Computed values

DFT-PBEsol gives SnSi$_6$C$_7$ (I-4m2, tetragonal) (remark: doubtful) a mean electronic relative permittivity of 7.454, a mean lattice thermal conductivity at 300 K of 160.2 W/(m K), a lattice thermal conductivity across the c axis at 300 K of 209.0 W/(m K), a mean lattice thermal conductivity at 300 K with a single isotope of each element of 194.2 W/(m K) and a long-wavelength refractive index (mean over directions) of 2.730.
DFT (LDA) predicts that CaTlO$_6$I (P312, trigonal) (in the BaTlO$_6$I lattice) (remark: doubtful) has a mean electronic relative permittivity of 3.850 and a long-wavelength refractive index (mean over directions) of 1.962.
DFT-PBEsol predicts that SrGa2Se2Te2 (Cccm) (remark: doubtful) has a mean electronic relative permittivity of 8.307 and a long-wavelength refractive index (mean over directions) of 2.882.
AK13 predicts that SrMg$_2$As$_2$O$_8$ (R-3, rhombohedral) has a mean electronic relative permittivity of 2.801, a long-wavelength refractive index (mean over directions) of 1.673 and a birefringence (extraordinary less ordinary index) of -0.019.
DFT-PBEsol gives K4Au4Se2TeS (Imm2) a mean electronic relative permittivity of 5.281 and a long-wavelength refractive index (mean over directions) of 2.298.
DFT-PBEsol gives In$_2$SSe$_2$ (Imm2, orthorhombic) (remark: doubtful) a mean electronic relative permittivity of 7.882 and a long-wavelength refractive index (mean over directions) of 2.808.
r2SCAN+D3(BJ) predicts that Cd3Sc3As3SeS2 (Cm) has a mean electronic relative permittivity of 6.865 and a long-wavelength refractive index (mean over directions) of 2.620.
r2SCAN+D3(BJ)-ATM predicts that MgB$_2$S$_4$ (I4/m, tetragonal) has a mean electronic relative permittivity of 5.007, a long-wavelength refractive index (mean over directions) of 2.238 and a birefringence (extraordinary less ordinary index) of 0.229.
r2SCAN+D3(BJ) gives Cu$_4$Zn$_2$Si$_2$Se$_5$S$_3$ (P1, triclinic) (shear strain of +6.75% between the [001] and [100] directions) (remark: doubtful) a mean electronic relative permittivity of 7.491 and a long-wavelength refractive index (mean over directions) of 2.737.
DFT-PBEsol gives BaSr$_3$H$_6$Br$_2$ (Cm, monoclinic) a mean electronic relative permittivity of 4.540 and a long-wavelength refractive index (mean over directions) of 2.131.
DFT-PBEsol predicts that Sr2Ca4P3At3 (C2/m) has a mean electronic relative permittivity of 6.553 and a long-wavelength refractive index (mean over directions) of 2.560.
DFT-r2SCAN gives BaZn2O3 (Immm) a mean electronic relative permittivity of 4.367 and a long-wavelength refractive index (mean over directions) of 2.090.
DFT (LDA) gives trigonal lithium hexafluorozirconate a mean electronic relative permittivity of 2.379, a long-wavelength refractive index (mean over directions) of 1.542 and a birefringence (extraordinary less ordinary index) of 0.010.
DFT-PBEsol predicts that the strontium lead telluride SrPb$_5$Te$_6$ (C2/m, monoclinic) (under 4.5 GPa pressure) (remark: doubtful) has a mean electronic relative permittivity of 23.57 and a long-wavelength refractive index (mean over directions) of 4.854.
AK13 gives the potassium indium chloride KInCl$_3$ (R3, rhombohedral) (-0.5% equibiaxial strain in (0001)) a mean electronic relative permittivity of 2.729 and a long-wavelength refractive index (mean over directions) of 1.652.
DFT-PBEsol gives Na2LaSbTe4 (P2/m) (remark: doubtful) a mean electronic relative permittivity of 10.79 and a long-wavelength refractive index (mean over directions) of 3.284.
r2SCAN+D3(BJ) predicts that NaAlPH (P6$_3$mc, hexagonal) (under 10 GPa pressure) has a mean electronic relative permittivity of 5.638, a long-wavelength refractive index (mean over directions) of 2.374 and a birefringence (extraordinary less ordinary index) of -0.327.
DFT (LDA) predicts that spinel magnesium orthogermanate has a mean electronic relative permittivity of 3.348, a long-wavelength refractive index (mean over directions) of 1.830 and a birefringence (extraordinary less ordinary index) of 0.000. Experiment gives it a refractive index of 1.768 (spinel, at 589 nm).
DFT-PBEsol gives the zirconium palladium oxide ZrPd$_2$O$_6$ (P-31m, trigonal) (under uniaxial strain of +1% in the [1-100] direction) (remark: doubtful) a mean electronic relative permittivity of 10.22 and a long-wavelength refractive index (mean over directions) of 3.197.
DFT-PBEsol predicts that Cs$_2$TlPO$_4$ (Imm2, orthorhombic) has a mean electronic relative permittivity of 3.397 and a long-wavelength refractive index (mean over directions) of 1.843.
r2SCAN+D3(BJ)-ATM predicts that Y2Si2O7 (P21/m) has a mean electronic relative permittivity of 3.106 and a long-wavelength refractive index (mean over directions) of 1.762. In the lab, Y2Si2O7 (phase not stated) shows a refractive index of 1.731 (at 589 nm, least principal value).
DFT-r2SCAN predicts that Th$_4$N$_4$ClF$_3$ (Cm, monoclinic) has a mean electronic relative permittivity of 4.541 and a long-wavelength refractive index (mean over directions) of 2.131.
DFT-PBEsol predicts that the silver cadmium aluminum telluride AgCd$_2$AlTe$_4$ (I-42m, tetragonal) (remark: doubtful) has a mean electronic relative permittivity of 9.038 and a long-wavelength refractive index (mean over directions) of 3.006.
DFT-PBEsol gives Cs5HBr4 (C2/m) a mean electronic relative permittivity of 2.744 and a long-wavelength refractive index (mean over directions) of 1.656.